Simulation summary

Ni5Zn2Si (I4/mmm), (114) surface by RPBE => RPBE E<sub>ads</sub>(H<sub>2</sub>, molecular) -0.12 eV